[DFT (r2SCAN)] SrCu2P2 (I4/mmm): formation energy = -0.64 eV per atom
[DFT (r2SCAN)] KSm2CuSe4 (Cmcm) (remark: 4f moments left out): net magnetic moment = 0.00 μB per atom